According to HSE06, a defect pair of a Mg atom occupying a Si lattice site and a Mg atom occupying a Si lattice site (MgSi–MgSi) in 4H-SiC in P63mc (4H polytype, charge -1, spin 3/2, on the hexagonal site of Si and the quasi-cubic site of Si, about C1 symmetry, nucleus: C with 3 Si at 1.85 to 1.86 Å and 1 Mg at 2.15 Å, 3.49 Å from the atom with the most spin) has a ¹³C Fermi contact term a of 14.6 MHz, an axial component b of the carbon-13 hyperfine tensor (A∥ = a + 2b) of 15.8 MHz, a Voronoi atomic spin population ρ of 0.496 electrons, a N_s↑ − N_s↓ in the atom's PAW sphere of 0.015 electrons and a p-orbital spin population in the atom's PAW sphere of 0.267 electrons.
At the HSE06 level, C on O's site with added H near the interface of amorphous SiO2 on β-Ga2O3(-201) (depth 3.2 Å in β-Ga2O3 (from interface 1)) (remark: one site in one model; the passivant doesn't stay bonded at the defect; its depth differs with its charge) shows a total spin magnetisation in charge state -1 of 0.00 μ_B.
At the PBE0-D3(BJ) on r2SCAN+rVV10 geometries level, the reaction Sn-O + NH3 → Sn-NH2 + H-O of one molecule with one Sn-O bond in amorphous ZnSnO3 (at one 2.03 Å bond picked as typical, with the attacked Sn bonded to 6 O, and the leaving O to 1 Zn and 2 Sn at angles of 106° and 128° to the bond) (remark: a learned potential made the glass; a higher saddle may lie on the way) shows a calculated band gap E_g at Γ for the transition structure of 3.02 eV.
At the PBEsol level, a lone Zr ad-atom on Hf(0001) shows a shortest adatom–Hf bond length at the global-minimum site of 2.76 Å, an adatom height at the lowest-energy site, relative to the outermost atom of the clean surface of 2.13 Å and a magnitude of the Hirshfeld atomic spin population N↑ − N↓ of the adatom at the minimum-energy site of 0.42 μ_B.
At the ωB97X-D3(BJ) level, the reactant complex of the gas-phase protolysis Ga(CH3O)F2 + CH3OH → Ga(CH3O)2F + HF (singlet) shows an entropy minus the summed entropies of the isolated reactants, all at 1 bar and 298 K of -154.4 J/(mol K) and an overall charge on the first reactant's atoms by Hirshfeld (stockholder) partitioning of -0.29 e.
According to r²SCAN, In(i) migration in theta-Al2O3 (path: the lowest for long-range travel along one line, charge +1) (remark: a rival form or path lies close; not checked against measurements) has a lowest eigenvalue of the saddle-point elastic dipole tensor relative to the orientation-averaged ground state (positive for lattice expansion) of -29.5 eV, an intermediate principal value of the saddle-point elastic dipole tensor relative to the orientation-averaged ground state (positive = expansive) of -5.7 eV and a highest principal value of the activation elastic dipole tensor (saddle point minus orientation-averaged ground state, positive for expansion) of 13.1 eV.
At the r²SCAN level, an In atom (bonded to 5 O; to 6 O without the defect; 3.77 Å from the defect) at an O vacancy (charge +2; the missing O was bonded to 4 In; nearest metals In at 2.2 Å, In at 2.4 Å, In at 2.7 Å, In at 2.7 Å and In at 3.3 Å) in amorphous indium-gallium oxide (3:1 In:Ga) (remark: not checked against measurements; a learned potential made the glass; includes a lasting rearrangement of the glass; without the cell's charged background, about 0.2 eV higher per unit of positive charge; with the core hole its sign may differ) shows an initial-state In 1s core-level binding energy shift relative to the In average in the defect-free film of -0.22 eV and an initial-state ΔBE(In 1s) vs. the same atom without the defect of -0.14 eV.
At the optB86b-vdW on r2SCAN geometries level, Nb(i) migration in TaC in Fm-3m (remark: not checked against measurements) shows an activation energy for migration in three dimensions of 0.41 eV and a formation energy of the highest transition state for Nb migration, referenced to bulk Nb of 12.04 eV.
According to HSE06 on r2SCAN geometries, an O atom (bonded to 2 Ga and 1 Zn; 3.03 Å from the defect) at interstitial H (charge -1; as H on metal; nearest metals Zn at 1.7 Å, Ga at 1.7 Å, Zn at 2.8 Å, Ga at 3.1 Å and Ga at 3.1 Å) in amorphous gallium-zinc oxide (5:1 Ga:Zn) (remark: such values missed their lab check; a learned potential made the glass; usually not the lowest form at this charge; the sign means little, as η is near 1) has an electric quadrupole coupling constant C_Q of the O-17 nucleus of 5.22 MHz.
At the PBEsol on HSE06 geometries level, a Tc atom occupying a Ti lattice site (TcTi) in antiferrodistortive SrTiO3 (0 charge state, S = 3/2, symmetry close to C1) (remark: some of the distortion may be the host's own) shows a net unpaired spin on all oxygen atoms combined of 0.77 electrons, a net unpaired spin on all strontium atoms combined of 0.03 electrons, a net unpaired spin on all technetium atoms combined of 1.83 electrons and a net unpaired spin on all titanium atoms combined of 0.37 electrons.
At the r2SCAN on HSE06 geometries level, substitutional Li (LiC) in cubic diamond (C) (charge -2, spin 1/2, about C3v symmetry, nucleus: C with 3 C at 1.49 Å and 1 Li at 1.86 Å, with the most spin) (remark: in a test radical the isotropic part was over 25% off the all-electron value) shows a ¹³C Fermi contact term a of 177 MHz and an axial component b of the carbon-13 hyperfine tensor (A∥ = a + 2b) of 52.9 MHz.
At the r2SCAN on r2SCAN+rVV10 geometries level, a surface Ge atom (bonded to Si and 2 Ge, and to O of the adsorbate; 3.3 Å below the adsorbate-free surface's top heavy atom) beside reacted O2 (split into O (on Si) and O (on Ge and Si)) on uncovered (100) face of Si0.5Ge0.5, reconstructed into asymmetric dimers with primitive (2×2) periodicity (surface concentration Γ = 0.82 nm⁻²) (remark: one random arrangement of the alloy; other products may be lower) shows a Bader atomic charge q(Ge) in the electronic ground state of 0.28 e and a net Bader charge of the core-ionized germanium atom, core-hole charge included of 0.00 e.